Computed values

Crystal  Case  Theory  Quadrupole coupling eQVzz/h of ⁶⁷Zn [MHz]  Net spin on the atom (in its Voronoi cell) [electrons]
wurtzite ZnO  vacancy–Cu complex (V_{Zn}–Cu_{Zn}), charge -2, spin 1/2, about Cs symmetry, nucleus: Zn with 4 O at 1.88 to 2.01 Å, 3.16 Å from the atom with the most spin, mean of 2 alike  PBEsol on HSE06 geometries  -15.3  0.005